Simulation summary

sapphire (Al2O3), Zn(Al)–H(i) pair, overall spin moment 2 μB when the defect charge is +2, 1 μB when it is +1 by DD-r2SCAN (remark: it has rearranged away from the named sites; one vibration describes it poorly; the carrier changes its orbital on the way; from an extrapolated curve; such barriers missed their lab check, and real ones can be far lower) => classical capture barrier from the configuration-coordinate curves (hole capture at charge +1) 0.02 eV
tetragonal GeO2, Fe(Ge) center, overall spin moment 3 μB when the defect charge is +1, 2 μB when it is 0 by HISS (remark: such barriers missed their lab check, and real ones can be far lower) => classical capture barrier from the configuration-coordinate curves (hole capture at charge 0) 0.04 eV, Marcus capture barrier (hole capture at charge 0) 0.04 eV
HfZrO4 in Pc, Al on Zr's site, net spin 2 μB at charge +1 and 1 μB at charge 0 by DD-r2SCAN (remark: the same atoms are lower as another defect; the host also self-traps holes; from an extrapolated curve; such barriers missed their lab check, and real ones can be far lower) => classical capture barrier from the configuration-coordinate curves (hole capture at charge 0) 0.02 eV, Marcus capture barrier (hole capture at charge 0) 0.02 eV
wurtzite AlN in P63mc, Al on N's site, net spin 2 μB at charge +2 and 3 μB at charge +1 by r2SCAN (remark: such barriers missed their lab check, and real ones can be far lower) => classical capture barrier from the configuration-coordinate curves (electron capture at charge +2) 1.22 eV, Marcus capture barrier (electron capture at charge +2) 0.54 eV, Marcus capture barrier (hole capture at charge +1) 0.24 eV
4H-SiC, N(C)–V(C) pair, hexagonal and quasi-cubic C sites, net spin 0 μB at charge +1 and 1 μB at charge 0, metastable configuration at charge +1 by r2SCAN (remark: from an extrapolated curve; such barriers missed their lab check, and real ones can be far lower) => classical capture barrier from the configuration-coordinate curves (electron capture at charge +1) 0.32 eV, classical capture barrier from the configuration-coordinate curves (hole capture at charge 0) 0.42 eV
GaN, Be(Ga)–V(Ga) pair, total magnetic moment 3 μB for q = -1 and 2 μB for q = -2, metastable configuration at q = -2 by DD-r2SCAN (remark: the spin is unsure; the carrier changes its orbital on the way; from an extrapolated curve; such barriers missed their lab check, and real ones can be far lower) => classical capture barrier from the configuration-coordinate curves (electron capture at charge -1) 0.46 eV, classical capture barrier from the configuration-coordinate curves (hole capture at charge -2) 1.37 eV
monoclinic ZrO2 in P2_1/c, La(Zr) center, overall spin moment 1 μB when the defect charge is 0, 0 μB when it is -1 by DD-r2SCAN (remark: the same atoms are lower as another defect; the host also self-traps holes; from an extrapolated curve; such barriers missed their lab check, and real ones can be far lower) => classical capture barrier from the configuration-coordinate curves (hole capture at charge -1) 0.00 eV, Marcus capture barrier (hole capture at charge -1) 0.01 eV
β-Ga2O3 in C2/m, F on O's site next to a vacancy of Ga, on the Ga site with 4 O neighbours at a mean 1.84 Å and the O site with 3 Ga neighbours at a mean 1.91 Å, net spin 3 μB at charge +1 and 2 μB at charge 0, in a metastable form at charge +1 by r2SCAN (remark: one charge would lose its carrier to a band; the host also self-traps holes; from an extrapolated curve; such barriers missed their lab check, and real ones can be far lower) => classical capture barrier from the configuration-coordinate curves (hole capture at charge 0) 0.19 eV, Marcus capture barrier (hole capture at charge 0) 0.19 eV
ZrSiO4 in I41/amd, vacancy of Zr, net spin 2 μB at charge +2 and 1 μB at charge +1 by r2SCAN (remark: the spin is unsure; from an extrapolated curve; such barriers missed their lab check, and real ones can be far lower) => classical capture barrier from the configuration-coordinate curves (hole capture at charge +1) 0.13 eV, Marcus capture barrier (hole capture at charge +1) 0.13 eV
2H-WSe2, P(Se) center, overall spin moment 1 μB when the defect charge is 0, 0 μB when it is -1 by HSE06 (remark: from an extrapolated curve; such barriers missed their lab check, and real ones can be far lower) => classical capture barrier from the configuration-coordinate curves (hole capture at charge -1) 0.15 eV
cubic BN, B(N) center, overall spin moment 1 μB when the defect charge is +1, 2 μB when it is 0 by HSE06 (remark: the spin is unsure; such barriers missed their lab check, and real ones can be far lower) => classical capture barrier from the configuration-coordinate curves (hole capture at charge 0) 0.22 eV, Marcus capture barrier (hole capture at charge 0) 0.02 eV
CuAu-I ordered In0.5Ga0.5As, Ag(Ga) center, overall spin moment 0 μB when the defect charge is 0, 1 μB when it is -1 by HSE06 (remark: the spin is unsure; such barriers missed their lab check, and real ones can be far lower) => classical capture barrier from the configuration-coordinate curves (electron capture at charge 0) 0.75 eV, Marcus capture barrier (electron capture at charge 0) 0.99 eV, Marcus capture barrier (hole capture at charge -1) 0.03 eV
InGaZnO4 in P2/m, Li on Zn's site next to N on O's site, with its cations ordered, on the O site with 2 Ga + 2 Zn neighbours at a mean 2.03 Å, net spin 0 μB at charge 0 and 1 μB at charge -1, in a metastable form at charge 0 by HISS (remark: one charge is never the lowest (negative U); a lower electronic state was found; such barriers missed their lab check, and real ones can be far lower) => classical capture barrier from the configuration-coordinate curves (electron capture at charge 0) 1.35 eV, Marcus capture barrier (electron capture at charge 0) 1.85 eV, classical capture barrier from the configuration-coordinate curves (hole capture at charge -1) 0.04 eV, Marcus capture barrier (hole capture at charge -1) 0.04 eV
monoclinic HfO2 in P21/c, Nb on Hf's site next to interstitial H, net spin 0 μB at charge +2 and 1 μB at charge +1, in a metastable form at charge +1 by HSE06 (remark: the pair isn't bound at some charges; the host also self-traps holes; such barriers missed their lab check, and real ones can be far lower) => classical capture barrier from the configuration-coordinate curves (hole capture at charge +1) 2.13 eV, Marcus capture barrier (hole capture at charge +1) 1.92 eV
bixbyite In2O3, N(i) center, overall spin moment 1 μB when the defect charge is +2, 2 μB when it is +1 by HISS (remark: one vibration describes it poorly; the carrier changes its orbital on the way; from an extrapolated curve; such barriers missed their lab check, and real ones can be far lower) => classical capture barrier from the configuration-coordinate curves (electron capture at charge +2) 2.42 eV, Marcus capture barrier (electron capture at charge +2) 0.45 eV
beta-Si3N4 in P6_3/m, B(Si)–C(Si) pair, overall spin moment 0 μB when the defect charge is -1, 1 μB when it is -2 by DD-r2SCAN (remark: the pair isn't bound at some charges; from an extrapolated curve; such barriers missed their lab check, and real ones can be far lower) => classical capture barrier from the configuration-coordinate curves (electron capture at charge -1) 0.05 eV
HfSiO4 in I4_1/amd, Si(Hf) center, overall spin moment 1 μB when the defect charge is +1, 0 μB when it is 0 by DD-r2SCAN (remark: the same atoms are lower as another defect; the carrier moves to other atoms on the way, and a lower barrier may exist; such barriers missed their lab check, and real ones can be far lower) => classical capture barrier from the configuration-coordinate curves (hole capture at charge 0) 0.04 eV, Marcus capture barrier (hole capture at charge 0) 0.00 eV
fluorite CaF2, V(F) center, overall spin moment 0 μB when the defect charge is +1, 1 μB when it is 0 by r2SCAN (remark: from an extrapolated curve; such barriers missed their lab check, and real ones can be far lower) => classical capture barrier from the configuration-coordinate curves (electron capture at charge +1) 0.01 eV, Marcus capture barrier (electron capture at charge +1) 0.01 eV
rutile SnO2 in P4_2/mnm, Mo(Sn) center, overall spin moment 0 μB when the defect charge is +2, 1 μB when it is +1 by DD-r2SCAN (remark: such barriers missed their lab check, and real ones can be far lower) => classical capture barrier from the configuration-coordinate curves (electron capture at charge +2) 0.56 eV, Marcus capture barrier (electron capture at charge +2) 0.58 eV, classical capture barrier from the configuration-coordinate curves (hole capture at charge +1) 0.13 eV, Marcus capture barrier (hole capture at charge +1) 0.11 eV
alpha-quartz SiO2 in P3_221, Mg(Si)–V(O) pair, overall spin moment 1 μB when the defect charge is +1, 0 μB when it is 0 by HISS (remark: the carrier changes its orbital on the way; from an extrapolated curve; such barriers missed their lab check, and real ones can be far lower) => classical capture barrier from the configuration-coordinate curves (hole capture at charge 0) 0.06 eV
ZnSe, V(Zn) center, overall spin moment 1 μB when the defect charge is -1, 0 μB when it is -2 by HSE06 (remark: such barriers missed their lab check, and real ones can be far lower) => classical capture barrier from the configuration-coordinate curves (electron capture at charge -1) 1.18 eV
GaAs, Se(As)–V(As) pair, overall spin moment 0 μB when the defect charge is 0, 1 μB when it is -1 by DD-r2SCAN (remark: one charge is never the lowest (negative U); the same atoms are lower as another defect; it has rearranged away from the named sites; one vibration describes it poorly; such barriers missed their lab check, and real ones can be far lower) => classical capture barrier from the configuration-coordinate curves (electron capture at charge 0) 0.09 eV
Ge, C(Ge)–P(Ge) pair, overall spin moment 1 μB when the defect charge is 0, 0 μB when it is -1 by r2SCAN (remark: the pair isn't bound at some charges; such barriers missed their lab check, and real ones can be far lower) => classical capture barrier from the configuration-coordinate curves (electron capture at charge 0) 0.01 eV, Marcus capture barrier (electron capture at charge 0) 0.01 eV, Marcus capture barrier (hole capture at charge -1) 0.22 eV
rhombohedral LaAlO3 in R-3c, N on O's site, net spin 1 μB at charge +4 and 0 μB at charge +3 by DD-r2SCAN (remark: it has rearranged away from the named sites; from an extrapolated curve; such barriers missed their lab check, and real ones can be far lower) => classical capture barrier from the configuration-coordinate curves (electron capture at charge +4) 2.47 eV